Simulation summary

| formula | symmetry | case | functional | remark | highest-frequency Γ mode without LO–TO splitting [cm^-1] |
|---|---|---|---|---|---|
| monoclinic Ti2ZnCl4 | C2/m | at 2 GPa | r2SCAN+rVV10 | doubtful: the k-mesh, or the interpolation on it, may be too coarse; without LO-TO splitting | 404 |